Calculated properties

When Na2BiInO4 (P2/m, #10) is calculated with r2SCAN shifted to the HSE06 gap, the refractive index at 589 nm (perpendicular to the ab plane) is 2.10, the refractive index at 589 nm (along b) is 2.23 and the refractive index at 589 nm (along a) is 2.29.
When C10H8Cl2N2OSV (P-1, #2) is calculated with r2SCAN+rVV10 shifted to the HSE06 gap, the refractive index at 589 nm (at 42° from a) is 1.76, the refractive index at 589 nm (at 23° from c) is 1.89 and the refractive index at 589 nm (at 19° from b) is 1.92.
When Ba3ZrS5 (I4/mcm, #140) is calculated with r2SCAN+rVV10 shifted to the HSE06 gap, the refractive index at 589 nm (across c) is 2.47 and the refractive index at 589 nm (along c) is 2.53.
When K2Ba2US6 (C2/m, #12) is calculated with r2SCAN+rVV10 shifted to the HSE06 gap, the refractive index at 589 nm (nearly perpendicular to the ab plane) is 2.18, the refractive index at 589 nm (at 8° from a) is 2.32 and the refractive index at 589 nm (along b) is 2.36.